{"formula": "amorphous InGaZnO4", "case": "H atom (neighbours Zn at 1.62 Å (which has 3 O), Ga at 1.83 Å (5 O); nearest O at 2.48 and 2.58 Å) at interstitial H (charge -1; as H on metal; nearest metals Zn at 1.6 Å, Ga at 1.8 Å, Ga at 2.7 Å, In at 3.1 Å and Ga at 3.3 Å)", "xc": "r2SCAN", "remark": "such values missed their lab check, which had only other elements; a learned potential made the glass; usually not the lowest form at this charge", "nuclear quadrupole coupling constant C_Q of ²H [MHz]": 0.066, "electric-field-gradient (EFG) asymmetry η": 0.26}